Simulation summary

1. Hf2CO [R-3m]: optB88-vdW heat of formation -2.0 eV atom⁻¹